Simulation summary

## SnGeO3 in R-3
r²SCAN+rVV10 and r²SCAN results
electron Frohlich coupling: 1.84
electron polaron binding: 131 meV
electron polaron mass: 1.4 m_e
hole Frohlich coupling: 1.27
hole polaron binding: 91 meV
hole polaron mass: 0.65 m_e

## vacancy-ordered double perovskite cesium hexachlorostannate
r²SCAN+rVV10 results
rms displacement along one axis at 298 K (Cs): 0.157 Å
rms displacement along one axis at 298 K (Sn): 0.130 Å
rms displacement along one axis at 298 K (Cl): 0.156 Å

## SnO in Pmn21
r²SCAN+SOC results
undoped Seebeck coefficient (900 K): -388 μV/K

## Ca2CoWO6 in P21/c
r²SCAN+U results
thermal expansion at 300 K (a): 13.5 ppm/K
thermal expansion at 300 K (b): 3.0 ppm/K
thermal expansion at 300 K (c): 15.8 ppm/K

## Bi2Te2O7 in C2/m, p-type carriers
r²SCAN+SOC results
Seebeck coefficient at 300 K (doping 1e+18 per cm³): 656 μV/K
Seebeck coefficient at 300 K (doping 1e+19 per cm³): 458 μV/K
Seebeck coefficient at 300 K (doping 1e+20 per cm³): 261 μV/K
Seebeck coefficient at 300 K (doping 1e+21 per cm³): 79 μV/K

## Mg3Nb6O11 in P-3m1
r²SCAN results
mean longitudinal polar phonon: 76 meV

## phosphorus oxynitride in I212121, p-type carriers
r²SCAN+SOC results
Seebeck coefficient at 300 K (doping 1e+18 per cm³): 592 μV/K
Seebeck coefficient at 300 K (doping 1e+19 per cm³): 395 μV/K
Seebeck coefficient at 300 K (doping 1e+20 per cm³): 205 μV/K
Seebeck coefficient at 300 K (doping 1e+21 per cm³): 67 μV/K

## YScO2S in P4mm, CB electrons
r²SCAN+SOC results
highest power factor over relaxation time (300 K): 7.8 ×10¹⁰ W/(m K² s)
highest power factor over relaxation time (600 K): 26 ×10¹⁰ W/(m K² s)
highest power factor over relaxation time (900 K): 44 ×10¹⁰ W/(m K² s)